Computed values

DD-RSH-CAM predicts that the point defect B_F in alpha-aluminum fluoride (remark: this charge state isn't settled) has a d_NN(B–Al) at q = -3 of 2.05 Å, a displacement of B from the lattice site in charge state -3 of 1.04 Å, a d_NN(B–Al) at q = -4 of 1.99 Å and a displacement of B from the lattice site in charge state -4 of 0.97 Å.